Simulation summary

When amorphous VSi2 (melt-quenched, atoms at rest) is calculated with r2SCAN + Kubo-Greenwood on PBEsol geometries (remark: this method missed its lab check on glasses; such Si-rich glasses come out far too low; not fully relaxed; a learned potential made the glass), the residual electrical resistivity ρ_res is 208 μΩ cm.
We ran r2SCAN+rVV10//rev-vdW-DF2 on Si-terminated Mo3Si(110) with an adlayer of CH3O (1.35 nm² cell) (remark: not checked against measurements; the surface itself rearranges; at best metastable in rev-vdW-DF2) and found that its coverage-dependent average formation energy per adsorbate, θ = 12.6 nm⁻², relative to CH4, H2O and H2 in the gas phase is 0.91 eV.
We ran PBEsol on the Σ7 (111) twist grain boundary in fcc Al (remark: the same calculation in r2SCAN missed its lab check) and found that its grain boundary energy is 0.252 J/m2.
When W at the (10-11)[1-210] symmetric tilt grain boundary in hcp Ru (one solute atom per 0.66 nm²) is calculated with r2SCAN (remark: only its sign was checked against measurements), the free-surface minus interface segregation energy per solute atom (Rice-Wang, negative = embrittling), with the solute at its as-cleaved surface site is 0.51 eV and the change in work of separation per unit area (solute left in its as-cleaved position) is 0.12 J/m2.